DFT results

Calculations on CuAg3Zn12 (P4/mmm) with r²SCAN yield a mean Bader charge (Cu) of -0.19 e, a mean Bader charge (Ag) of -0.37 e and a mean Bader charge (Zn) of 0.11 e.

With r²SCAN, we obtain for AgLiSb2Se4 (P2/m) an electrons per atom (filled shells, Ag 4d) of 9.9, a band centre from the valence band top (filled shells, Ag 4d) of -4.07 eV, an electrons per atom (filled shells, Sb 5s) of 2.0, a band centre from the valence band top (filled shells, Sb 5s) of -8.85 eV, an electrons per atom (filled shells, Sb 5p) of 2.4 and an electrons per atom (filled shells, Se 4p) of 4.7.

Calculations on AlZnAuPd (F-43m) with r²SCAN yield a permittivity at 633 nm (ε1) of -10 and a permittivity at 633 nm (ε2) of 1.4.

Calculations on Pt2RhNb (P4/mmm) with r²SCAN yield a states at Fermi level with spin-orbit coupling of 0.33 per eV per atom and a cohesive energy with spin-orbit coupling of 6.12 eV/atom.

With r²SCAN, we obtain for Ni6Ge2B (P-62m) a colour CIELAB (L*) of 78, a colour CIELAB (a*) of 0.00, a colour CIELAB (b*) of 4 and a colour CIELAB (C*) of 5.

With r²SCAN+rVV10, we obtain for SbH3SO4F6 (P-1) an electrons per atom (filled shells, S 3p) of 1.4, a band centre from the valence band top (filled shells, S 3p) of -6.41 eV, an electrons per atom (filled shells, O 2p) of 4.8, a band centre from the valence band top (filled shells, O 2p) of -2.93 eV, an electrons per atom (filled shells, F 2p) of 5.6 and a band centre from the valence band top (filled shells, F 2p) of -2.11 eV.

Calculations on Al2SeS2 (C2/m) with r²SCAN+rVV10 shifted to the HSE06 gap yield an onset of direct absorption at 1 per μm of 3.11 eV, a calculated onset above band gap of 0.24 eV, an onset of direct absorption at 10 per μm of 3.99 eV, a direct absorption at 589 nm of 0.00 per μm and an efficiency of an ideal solar cell 0.5 μm thick by direct absorption of 2.2 %.

Calculations on AgPd2Ni (P4/mmm) with r²SCAN yield an absorption of a small sphere in water (400 to 700 nm) of 19 μm²/μm³ and an absorption of a small sphere in water (700 to 1350 nm) of 4.0 μm²/μm³.

Calculations on Fe3Hf5 (P4/mmm) with r²SCAN yield a net spin moment (with spin-orbit coupling) of 3.99 μB per formula unit.

Calculations on Al2ZnAu4Y (R-3m) with r²SCAN yield a states at the Fermi level per eV per atom of its element (Y 4d) of 0.72, a states at the Fermi level per eV per atom of its element (Au 5d) of 0.080, a states at the Fermi level per eV per atom of its element (Zn 3d) of 0.007 and a states at the Fermi level per eV per atom of its element (Al 3p) of 0.42.

Calculations on CrWP (Pnma) with r²SCAN yield a mean Bader basin volume (W) of 14.4 Å³, a mean Bader basin volume (Cr) of 9.4 Å³ and a mean Bader basin volume (P) of 14.5 Å³.

Calculations on CrHf6Sb2 (P-62m) with r²SCAN yield a mean spins with what they induce (Cr) of 2.54 μB.

Calculations on Cu2NiSiO5 (C2/m) with r²SCAN+U yield a hole mass (along b) of 3.0 m_e, a hole mass (at 22° from the normal to the bc plane) of 5.5 m_e and a hole mass (at 22° from c) of 7.8 m_e.

With r²SCAN, we obtain for Sn2PtOsNb2 (I-42d) a distance to the next valence band of 0.00 eV.

With r²SCAN, we obtain for Ga4Pd3Sr2Ge (P-4m2) an electrons per atom (filled shells, Pd 4d) of 9.4, a band centre from the Fermi level (filled shells, Pd 4d) of -3.34 eV, an electrons per atom (filled shells, Ga 4s) of 1.3, a band centre from the Fermi level (filled shells, Ga 4s) of -6.32 eV, an electrons per atom (filled shells, Ga 4p) of 2.2 and a band centre from the Fermi level (filled shells, Ga 4p) of -2.86 eV.

Calculations on Ta2V3Si (R-3m) with r²SCAN yield a reflectance (450 nm) of 56 %, a reflectance (550 nm) of 61 %, a reflectance (633 nm) of 56 % and a reflectance (650 nm) of 55 %.